PbH3SBr3 (Cm, No. 8); r²SCAN+rVV10 shifted to the HSE06 gap; direct absorption onset at α = 1 μm⁻¹: 3.77 eV; theoretical excess of the optical onset over the energy gap: 0.23 eV; direct absorption onset at α = 10 μm⁻¹: 3.94 eV; direct-transition absorption coefficient α(589 nm): 0.00 per μm; maximum theoretical PV efficiency for a 0.5-micrometer-thick absorber (direct absorption only): 0.3 %
LiBaAgSiS4 (I-4, No. 82); r²SCAN shifted to the HSE06 gap; direct absorption onset at α = 1 μm⁻¹: 4.00 eV; theoretical excess of the optical onset over the energy gap: 1.00 eV; direct absorption onset at α = 10 μm⁻¹: 4.17 eV; direct-transition absorption coefficient α(589 nm): 0.00 per μm; maximum theoretical PV efficiency for a 0.5-micrometer-thick absorber (direct absorption only): 0.3 %
Cs5RbF6 (C2/m, No. 12); r²SCAN shifted to the HSE06 gap; direct absorption onset at α = 1 μm⁻¹: 7.66 eV; theoretical excess of the optical onset over the energy gap: 0.37 eV; direct absorption onset at α = 10 μm⁻¹: 8.42 eV; direct-transition absorption coefficient α(589 nm): 0.00 per μm; maximum theoretical PV efficiency for a 0.5-micrometer-thick absorber (direct absorption only): 0.0 %
Rb3AsCl6 (P2_1/c, No. 14); r²SCAN+rVV10 shifted to the HSE06 gap; direct absorption onset at α = 1 μm⁻¹: 4.49 eV; theoretical excess of the optical onset over the energy gap: 0.05 eV; direct absorption onset at α = 10 μm⁻¹: 4.58 eV; direct-transition absorption coefficient α(589 nm): 0.00 per μm; maximum theoretical PV efficiency for a 0.5-micrometer-thick absorber (direct absorption only): 0.0 %
Ca2Ga2GeO7 (P2_1, No. 4); r²SCAN shifted to the HSE06 gap; direct absorption onset at α = 1 μm⁻¹: 5.12 eV; theoretical excess of the optical onset over the energy gap: 0.13 eV; direct absorption onset at α = 10 μm⁻¹: 5.82 eV; direct-transition absorption coefficient α(589 nm): 0.00 per μm; maximum theoretical PV efficiency for a 0.5-micrometer-thick absorber (direct absorption only): 0.0 %
TlPuO2(CO3) (P6_3/mmc, No. 194); r²SCAN shifted to the HSE06 gap; direct absorption onset at α = 1 μm⁻¹: 5.49 eV; theoretical excess of the optical onset over the energy gap: 1.01 eV; direct absorption onset at α = 10 μm⁻¹: 6.54 eV; direct-transition absorption coefficient α(589 nm): 0.00 per μm; maximum theoretical PV efficiency for a 0.5-micrometer-thick absorber (direct absorption only): 0.0 %
C10H8N6Se2Zn (Cmce, No. 64); r²SCAN+rVV10 shifted to the HSE06 gap; direct absorption onset at α = 1 μm⁻¹: 3.14 eV; theoretical excess of the optical onset over the energy gap: 0.11 eV; direct absorption onset at α = 10 μm⁻¹: 3.93 eV; direct-transition absorption coefficient α(589 nm): 0.00 per μm; maximum theoretical PV efficiency for a 0.5-micrometer-thick absorber (direct absorption only): 2.9 %
BaSrCeZrO6 (P-1, No. 2); r²SCAN shifted to the HSE06 gap; direct absorption onset at α = 1 μm⁻¹: 4.56 eV; theoretical excess of the optical onset over the energy gap: 0.29 eV; direct absorption onset at α = 10 μm⁻¹: 4.64 eV; direct-transition absorption coefficient α(589 nm): 0.00 per μm; maximum theoretical PV efficiency for a 0.5-micrometer-thick absorber (direct absorption only): 0.0 %